Simulation summary

(Zn, Zr)-codoped w-AlN with Zn on 16.7% and Zr on 16.7% of cation sites, (0001) film, -2% epitaxial strain, one Al32Zn8Zr8N48 SQS supercell, single-domain state by LDA (remark: not checked against measurements) => second-order elastic constant C11 325 GPa, second-order elastic constant C12 162 GPa, second-order elastic constant C13 135 GPa, second-order elastic constant C33 307 GPa, second-order elastic constant C44 77 GPa
the reaction Ir(EtCp)(chd)(g) + 29/2 O2(g) → Ir(s) + 13 CO2(g) + 11/2 H2(g) + 3 H2O(g), chd: 1,3-cyclohexadiene by optB88-vdW//rev-vdW-DF2 (remark: this method missed its lab check, putting depositions too far uphill) => electronic contribution to the reaction energy -59.02 eV, thermodynamic driving force as ΔG of reaction at 200 °C, each gas at 1 bar -62.99 eV, thermodynamic driving force as ΔG of reaction at 300 °C, each gas at 1 bar -63.69 eV, thermodynamic driving force as ΔG of reaction at 400 °C, each gas at 1 bar -64.41 eV
diamond cubic Si in Fd-3m, cubic, point defect Co_Si, μ_tot(q = -1) = 2 μB, μ_tot(q = -2) = 3 μB by HSE06 (remark: such values missed their lab check) => lattice relaxation energy in charge state -1, starting from the relaxed structure of charge state -2 0.12 eV, S_HR in charge state -1, from the geometry of charge state -2 6.0, effective vibrational quantum ħΩ at charge -1 along the generalized coordinate Q between charge states -1 and -2 19 meV, lattice relaxation energy in charge state -2, starting from the relaxed structure of charge state -1 0.12 eV, S_HR in charge state -2, from the geometry of charge state -1 6.2, effective vibrational quantum ħΩ at charge -2 along the generalized coordinate Q between charge states -1 and -2 19 meV
wurtzite AlN doped with 33.3% Ga on the cation sites, cell relaxed to zero stress, single Al32Ga16N48 SQS, all units switched together via the layered hexagonal phase by r2SCAN+rVV10 (remark: not checked against measurements) => switching barrier E_b 347.7 meV per formula unit, energy of the switched state relative to the initial state, with the dopant sites unchanged 0.0 meV per formula unit
a-Si3N4 slab terminated by NH2 (4.3 nm⁻²) and NH (4.3 nm⁻²), reaction [C5H9O2]* + MoCl5 → Cl* + [C5H9O2]MoCl4 at a full inhibitor layer of pivalic acid (bound by tBuCOOH + NH2* → C5H9O2* + NH3; 3.4 per nm²), less one molecule per cell,, lateral cell area 1.16 nm², under 10 Pa of gas by transition-state theory on optB88-vdW//r2SCAN+rVV10 (remark: not checked against measurements; its edge-sharing tetrahedra may be unusually reactive; one patch of a glass that a learned potential made; the slab has a lower form; with estimated vibrations) => log10 of the site-normalized net reaction rate in s⁻¹ at 250 °C, with competing channels neglected -17.4, log10 of the site-normalized net reaction rate in s⁻¹ at 400 °C, with competing channels neglected -14.0, log10 of the site-normalized net reaction rate in s⁻¹ at 550 °C, with competing channels neglected -11.8
amorphous TiO2 with 4.1 OH per nm², H2 adsorbed on a full inhibitor layer of bis(dimethylamino)dimethylsilane (bound by SiMe2(NMe2)2 + H* → SiC4H12N* + C2H7N; 2.0 per nm²), 1.46 nm² cell, gas at 10 Pa by transition-state theory on rev-vdW-DF2//r2SCAN+rVV10 (remark: r2SCAN+rVV10 missed its lab check on layers' densities and losses; one patch of a glass that a learned potential made) => log10 of the equilibrium site occupancy (fraction of sites) by the intact molecule at 250 °C, neglecting reactions -8.9
Al3YN4 in Cm, monoclinic, point defect Sn_Al, atomically ordered alloy, substitution at the 2a Wyckoff site, 4 neighbouring N atoms, average site–N distance 1.96 Å by HSE06 (remark: this method missed its lab check) => upper limit of the stable charge-state range 1 e, lowest charge state that is stable -1 e
gas-phase dissociative ionization e⁻ + Ge(dmamp) → Ge⁺ + dmamp + 2 e⁻, dmamp: 1-dimethylamino-2-methyl-2-propoxo by B2GP-PLYP-D3(BJ)//ωB97X-D3(BJ) (remark: not checked against measurements) => thermochemical reaction threshold ΔE(0 K) 12.21 eV
amorphous-phase InGaZnO4, O atom (bonded to 1 Ga and 2 Zn; 2.74 Å from the defect) at an O vacancy holding one H (charge -1; as H on metal; the missing O was bonded to 1 In, 1 Ga and 1 Zn; nearest metals Ga at 1.8 Å, Zn at 2.1 Å, In at 2.6 Å, Zn at 2.7 Å and Zn at 3.3 Å) by HSE06 on r2SCAN geometries (remark: such values missed their lab check; a learned potential made the glass; it may ionize in a larger cell; metals trap two of the electrons, and in HSE06 such forms are almost never as stable as charge +1; includes a lasting rearrangement of the glass) => C_Q (e²qQ/h) of ¹⁷O 2.98 MHz
diamond (C), point defect H_i, μ_tot(q = 0) = 1 μB, μ_tot(q = -1) = 0 μB by HISS (remark: this method missed its lab check) => charge-state transition level (0/-1) referenced to the VBM 4.45 eV, charge-state transition level (0/-1) under the CBM 1.57 eV
gas-phase dissociation InMe(NiPr2) → InMe + NiPr2 by r2SCAN-D4//ωB97X-D3(BJ) (remark: not checked against measurements) => bond dissociation energy D_0 1.03 eV
Ag adatom on a free-standing 1T-TiS2 monolayer containing a single top-layer S vacancy, adsorption minimum, atom coming from beneath the sheet by r2SCAN+rVV10 => QTAIM charge of Ag 0.56 e, μ_Ag (Hirshfeld) 0.00 μ_B, total spin moment of the cell 3 μ_B, nearest-neighbour Ag–S distance 2.54 angstrom, nearest-neighbour Ag–Ti distance 2.87 angstrom
zinc-blende AlP in F-43m, cubic, point defect C_Al by DD-RSH-CAM => nearest-neighbour distance d_NN of C (neighbour: P), charge +1 2.00 angstrom, displacement of C from the lattice site in charge state +1 0.01 angstrom, nearest-neighbour distance d_NN of C (neighbour: P), charge 0 2.00 angstrom, displacement of C from the lattice site in charge state 0 0.02 angstrom, nearest-neighbour distance d_NN of C (neighbour: P), charge -1 2.04 angstrom, displacement of C from the lattice site in charge state -1 0.01 angstrom
a-In–Ga–Zn–O with cation ratio In:Ga:Zn = 2:2:1, Ga atom (neighbours O at 1.83, 1.86, 1.86 and 1.86 Å; nearest metal Zn at 2.87 Å; 2.44 Å from the defect) at interstitial H (charge +1; as a hydroxyl; nearest metals Ga at 2.4 Å, In at 2.5 Å, Zn at 2.8 Å, Ga at 2.9 Å and In at 3.4 Å) by r2SCAN ΔSCF (remark: not checked against measurements; a learned potential made the glass; without the cell's charged background, about 0.2 eV higher per unit of positive charge) => ΔBE(Ga 2p) relative to the Ga mean in the defect-free film 0.72 eV
gaseous C2H8GeO (SMILES CO[CH2][GeH3]), from the crystal with space group Pna21, 8 formula units per primitive cell, hypothetical packing copied from the Si analogue by rev-vdW-DF2 => dipole moment 1.50 D, average Ge–C bond length 1.971 angstrom
surface dissociation step CH3C(CH)NH* + * → CH3C(CH)N* + H* on Al/Ni-terminated NiAl(110) by rev-vdW-DF2 (remark: not checked against measurements) => ΔE_rxn (species adsorbed separately) 0.15 eV
pristine W(110), reaction HfCp(NMe2)3 → C11H22HfN3* + H* (by C-H scission; HfCp(NMe2)3 = (cyclopentadienyl)tris(dimethylamido)hafnium) at a full inhibitor layer of aniline (bound by aniline → C6H6N* + ½ H2; 2.0 per nm²), supercell area of 1.48 nm² by optB88-vdW//r2SCAN+rVV10 (remark: not checked against measurements) => saddle-point energy relative to the isolated reactants -0.43 eV, shift of the transition-state energy by the inhibitor, inhibited less uninhibited surface, each at its best site 2.09 eV, reaction energy from the separated reactants to the adsorbed products -1.12 eV
a-In–Ga–Zn–O with cation ratio In:Ga:Zn = 1:4:1, O atom (bonded to 3 Ga at 1.81 to 1.90 Å), pristine, quenched model 2 by r2SCAN with semicore states (remark: such values missed their lab check; a learned potential made the glass) => C_Q (e²qQ/h) of ¹⁷O 5.49 MHz
the gas-phase dissociation Mn(O2CH)2 → Mn(O2CH) + O2CH by PBE0-D3(BJ)//ωB97X-D3(BJ) (remark: not checked against measurements) => bond dissociation energy D_0 4.70 eV
a regular Si-Ge bond near the interface of SiO2 on Ge(001), 0.2 Å into the amorphous SiO2 from interface 2, total charge 0, reaction: Si-Ge + H2 → Si-H + H-Ge by r²SCAN (remark: one path at one site in one model; not checked against measurements) => reverse reaction barrier 1.26 eV
gas-phase oxidative addition RhCp + Si2H6 → Rh(SiH3)2Cp by CCSD(T)//ωB97X-D3(BJ) (remark: the same calculation in ωB97M-V missed its lab check on transition metals' reaction enthalpies) => enthalpy change from reactants to products at 298 K -229.9 kJ mol⁻¹
an adlayer of NH on Si/Ti-terminated C54-TiSi2(131) (axes a < b < c), 1.11 nm² cell by rev-vdW-DF2 (remark: not checked against measurements) => integral formation energy per adsorbate at 0.9 nm⁻², NH3(g)/H2(g) references -1.26 eV, integral formation energy per adsorbate at 3.6 nm⁻², NH3(g)/H2(g) references -1.16 eV, integral formation energy per adsorbate at 5.4 nm⁻², NH3(g)/H2(g) references -1.07 eV, integral formation energy per adsorbate at 7.2 nm⁻², NH3(g)/H2(g) references -0.92 eV, integral formation energy per adsorbate at 9.0 nm⁻², NH3(g)/H2(g) references -0.75 eV
initially bare Cu(100), after adsorbing 1.0 N per nm², 1.01 nm² cell by rev-vdW-DF2//r2SCAN+rVV10 (remark: r2SCAN+rVV10 missed its lab check on level shifts) => work function Φ 4.85 eV, change in work function from the unmodified surface 0.09 eV
CH2CCHC(CH2)O(ads) → CH2C(O)CHCCH(ads) + H(ads) on the Mo(110) surface by RPBE//rev-vdW-DF2 (remark: not checked against measurements) => ΔE_rxn (species adsorbed separately) -0.78 eV